First-principles data

We ran hybrid DFT (HSE06) on B3 aluminum monophosphide(110) surface (3.9 Å film) and found that its electron affinity χ is 3.5 eV.